## diamond cubic Si [Fd-3m], In on Si's site next to interstitial Cr, charge 0, spin 5/2, about C3v symmetry, nucleus: Si with 4 Si at 2.32 to 2.42 Å and 1 Cr at 2.50 Å, 2.5 Å from the atom with the most spin, mean of 3 alike
HSE06 results
remark: the isotropic part lacks core polarization
isotropic HFCC of ²⁹Si: 8.82 MHz
²⁹Si dipolar hyperfine coupling T (A∥ = a_iso + 2T): 0.61 MHz